{"compound": "SnGe₂SeTe₂", "space_group": "P3m1", "system": "Sb_Se defect, on 1 of 4 sublattice sites", "method": "optB88-vdW", "remark": "doubtful: it includes the strain energy of another functional's geometry", "substitution energy [eV]": 1.36}
{"compound": "PbGe (110)", "space_group": "F4̄3m", "system": "film 6.8 angstroms in thickness", "method": "DFT (PBEsol)", "work function [eV]": 4.47}
{"compound": "Fe₂O₃ (0001)", "space_group": "R3̄c", "system": "film 6.6 angstroms in thickness", "method": "DFT (PBEsol)", "work function [eV]": 4.15, "observed": "work function = 5.4 eV (α, single crystal, (0001) face, polished and annealed)"}
{"compound": "CaGeN2", "space_group": "I-42d", "method": "DFT (LDA)", "volume [Å³/atom]": 12.6}
{"compound": "rock-salt RbF (001)", "space_group": "Fm3̄m", "system": "film 14.4 angstroms in thickness", "method": "DFT (PBEsol)", "ionization potential [eV]": 5.75}
{"compound": "L12 PtAu₃", "method": "DFT (PBE)", "remark": "doubtful", "density of states within about 0.4 eV of the Fermi level [states/eV per atom]": 0.431}
{"compound": "ordered Sc₀.₇₅In₀.₂₅N", "space_group": "R3̄m", "system": "neutral Liᵢ defect, 32-atom cell, chemical potentials of the pure elements", "method": "MACE-MPA-0+D3(BJ) (machine-learned potential)", "formation energy [eV]": 2.30}
{"compound": "Al3In3WO12", "space_group": "R3", "method": "HSE06@PBE", "theoretical band gap [eV]": 4.16}
{"compound": "theta-Al₂O₃ (100)", "system": "film 11.5 angstroms in thickness", "method": "HSE06@PBE", "ionization potential [eV]": 8.29}
{"compound": "GeBi₂Te₄", "space_group": "R3m", "system": "2D sheet, 2-layer slab", "method": "DFT (LDA)", "remark": "doubtful", "work function [eV]": 4.59}
{"compound": "CoNiAl₂ (110)", "space_group": "P4/mmm", "system": "film 4.0 angstroms in thickness", "method": "RPBE", "work function [eV]": 4.62}
{"compound": "SiO₂", "system": "(100) surface slab, about 8 Å thick, with sulfur in place of the outermost oxygen", "method": "hybrid DFT (HSE06)", "electron affinity [eV]": 1.63}